DFT results

formula  space group  case  functional  remark  result  experiment
orthorhombic ZrMoS<sub>4</sub>  Pmmn  +3.6% axial strain in the [100] direction  rVV10  -  cell volume per atom 20.7 Å³/atom  -
trigonal MgCd<sub>2</sub>S<sub>3</sub>  P-3m1  +1.5% (0001) biaxial strain  PBEsol  -  lowest zone-center optical phonon frequency (negative if imaginary) 77.19 1/cm; orientationally averaged electronic relative permittivity ε<sub>r</sub>,∞ 7.913; isotropically averaged refractive index n(λ → ∞) 2.813  -
hexagonal CsNdS<sub>2</sub>  P6<sub>3</sub>/mmc  at a pressure of 1 GPa  PBEsol  -  maximum spin magnetic moment on a single atom 2.905 μB  -
half-Heusler NaCdAs  -  -  HSE06  -  formation energy per atom -0.43 eV/atom  -
CaZnSSe  Pmm2  -  LDA  -  cell volume per atom 25.1 Å³/atom  -
zincblende MgSe  -  +1.5% (111) biaxial strain  HSE06  -  lowest zone-center optical phonon frequency (negative if imaginary) 263.4 1/cm  -
cubic TaAg<sub>2</sub>In  F-43m  -  LDA  -  cell volume per atom 17.4 Å³/atom  -
rhombohedral HgGa<sub>4</sub>P<sub>4</sub>Se  R3m  -  HSE06  without LO-TO splitting  highest phonon wavenumber at q = 0 (without LO–TO splitting) 382 1/cm  -
tetragonal Pd<sub>3</sub>Hg  I4/mmm  -  r2SCAN  -  lowest zone-center optical phonon frequency (negative if imaginary) 114.5 1/cm  -
TiGe3O8  C222  -  r2SCAN  -  maximum zone-centre vibrational frequency of the computational cell 840.1 1/cm; mixing energy relative to TiO<sub>2</sub> and GeO<sub>2</sub> in the I41/amd structure 15.78 meV/atom  -
TiSi2C3  P3m1  -3% uniaxial strain along [0001]  GW (G₀W₀@r2SCAN)  -  calculated smallest direct gap 2.038 eV  -
Ag2B2TeS2Se  C2  +2.4% biaxial strain in the (001) plane  r2SCAN  -  longest S–X distance (X = first-shell neighbor) 1.947 Å; lattice strain perpendicular to the (001) planes -2.205 %  -
Si-III  -  -0.5% (111) biaxial strain  r2SCAN  -  lattice parameter along the a axis 6.627 Å; D<sub>calc</sub> 2.564 g/cm³; avg. NN distance r<sub>NN</sub> 2.314 Å; shortest bond length from Si to its first coordination sphere 2.313 Å; longest Si–X distance (X = first-shell neighbor) 2.389 Å; lattice strain perpendicular to the (111) planes 0.232 %  Si (Si-III (BC8), Ia-3): a = 6.636 Å (metastable, recovered to ambient pressure); Si (Si-III (gamma), cubic, Ia-3): density 2.559 g/cm³ (metastable, after pressure release)
InGa2AlO6  R-3  -  PBEsol  -  C<sub>13</sub> 79.92 GPa; C<sub>33</sub> 264.6 GPa; C<sub>44</sub> 66.21 GPa; polycrystalline Poisson's ratio ν (Hill average) 0.278; longitudinal sound velocity v<sub>l</sub> (polycrystalline) 7.106 km s⁻¹; polycrystalline transverse sound velocity 3.941 km s⁻¹  -
tetragonal LaRh<sub>2</sub>PtB  P4/mmm  -  PBEsol  -  in-plane ρ<sub>0</sub> × λ (⊥ c) 45.37 10⁻¹⁶ Ω m²; product of resistivity and electron mean free path along the c direction 69.69 10⁻¹⁶ Ω m²; polycrystalline Poisson's ratio ν (Hill average) 0.359; longitudinal sound velocity v<sub>l</sub> (polycrystalline) 4.730 km s⁻¹; polycrystalline transverse sound velocity 2.216 km s⁻¹; elastic Debye temperature θ<sub>D</sub> 297.9 K  -
trigonal ordered Cd<sub>0.875</sub>Zn<sub>0.125</sub>S  P3m1  keeping the Cd<sub>7</sub>ZnSe<sub>8</sub> lattice  r2SCAN  -  calculated band gap E<sub>g</sub> 1.31 eV  -
rhombohedral Pb<sub>7</sub>S<sub>2</sub>Se<sub>3</sub>Te<sub>2</sub>  R3m  -  r2SCAN+rVV10  -  hole eff. mass (directional harmonic avg.) 0.858 m_e  -
CaZn2PCl3  Pm  -  PET-OMAD-S+D3(BJ) (machine-learned potential)  without LO-TO splitting  highest phonon wavenumber at q = 0 (without LO–TO splitting) 382 1/cm  -
monoclinic LiN<sub>3</sub>  C2/m  -  LDA  -  cell volume per atom 9.8 Å³/atom  -
orthorhombic Bi<sub>2</sub>OS<sub>2</sub>  Ibam  under +3% shear between [100] and [001]  PBEsol  without LO-TO splitting  highest phonon wavenumber at q = 0 (without LO–TO splitting) 441 1/cm  -
Ba2Au  Fm-3m  -  PBEsol  -  cell volume per atom 39.4 Å³/atom  -
orthorhombic MoWO<sub>5</sub>  Amm2  -  HSE06  -  lowest zone-center optical phonon frequency (negative if imaginary) 87.97 1/cm  -
monoclinic Sr<sub>2</sub>SnS<sub>4</sub>  P2<sub>1</sub>/m  -  r2SCAN  -  average Sn-site bond length (4 nearest neighbors) 2.381 Å  -
cubic MgNi<sub>3</sub>S<sub>4</sub>  P-43m  keeping the MnNi<sub>3</sub>S<sub>4</sub> lattice  PBEsol  -  density of states N(E) averaged over approximately E<sub>F</sub> ± 0.2 eV 0.808 states/eV per atom  -